Simulation summary

formula & space group & system & functional & result \\
\hline
yuanjiangite (AuSn) & - & (10$\bar{1}$0) surface, 3.8 Å thin film & DFT (PBE) & E$_{surf}$ 0.43 J/m² \\
MgCu$_{2}$ & Fd$\bar{3}$m, No. 227 & neutral vacant Cu site, supercell of 24 atoms & DFT (PBE) & electronic density of states near the Fermi level (within about 0.4 eV) 0.363 states/eV per atom \\